Calculated properties

We ran LAK on RbAu3Ga2 (Pnma) (r2SCAN structure, axes b < c < a) and found that its ρλ along the a axis at constant λ is 35.8 ×10⁻¹⁶ Ω m², its ρ₀λ product along b (constant mean free path approximation) is 19.5 ×10⁻¹⁶ Ω m², its resistivity–mean free path product for transport along c, constant-λ approximation is 60.5 ×10⁻¹⁶ Ω m² and its ρ×λ figure of merit (constant mean free path, from the isotropic average of the conductivity tensor) is 31.3 ×10⁻¹⁶ Ω m².